First-principles data

| Crystal | Theory | Energy with respect to the quartz polymorph [kJ/mol per T] |
|---|---|---|
| SiO2 with the ATS framework at 365 K and 8 bar | PBE-D3(BJ) | 10.2 |